Within r2SCAN, the Ru(Co) defect in Ti2Co6B in Fm-3m, no. 225 (1 in 24) (remark: doubtful) is found to have a lattice constant a of 7.324 Å, a d_avg (doped site to nearest atom) of 2.007 Å and a relative variation of the volume per atom of 1.366 %. W substituting for Bi (site 1 of 2) in InBi4Te7 in P-3m1 (8.33% W) was studied in r2SCAN+D3(BJ), where its lattice constant a equals 4.371 Å, its unit cell dimension c equals 24.40 Å, its mean distance between the dopant and its 6 nearest neighbours equals 2.763 Å and its relative variation of the volume per atom equals -0.889 %. The Au(Cd) defect (site 2 of 2) in Cd2InAl3O8 in Cm, no. 8 (1 in 4) was studied in HSE06 (remark: doubtful: two programs disagree under PBEsol), where its lattice constant a equals 17.94 Å and its mean distance between the dopant and its 4 nearest neighbours equals 2.201 Å. ordered CdSe0.625Te0.375 in P3m1, no. 156 was studied in r2SCAN, where its lattice constant a equals 4.452 Å and its unit cell dimension c equals 29.06 Å.